Computed values

When an O atom (neighbours Ga at 1.84 Å (which has 4 O), Zn at 1.94 Å (4 O), In at 2.14 Å (6 O); 3.08 Å from the defect) at an O vacancy (charge +2; the missing O was bonded to 1 Ga and 2 Zn; nearest metals Ga at 2.0 Å, Zn at 2.1 Å, Zn at 2.7 Å, Ga at 3.1 Å and Ga at 3.1 Å) in amorphous InGaZnO4 generated with a cooling rate of 3 K/ps (1 eV broadening, energy scale calibrated to ZnO's measured peak) is calculated with r2SCAN with half a core hole (remark: not checked against measurements; a learned potential made the glass; the structure isn't a minimum in HSE06; includes a lasting rearrangement of the glass), the maximum cross-section σ_max of the 1st of 4 O K-edge absorption peaks is 1.11 Mb, the O K-edge absorption cross section at the 2nd of 4 peaks is 0.93 Mb, the O K-edge XANES peak cross-section (peak 3 of 4) is 0.61 Mb and the maximum cross-section of the 4th of 4 peaks in the O K-edge absorption spectrum is 0.41 Mb.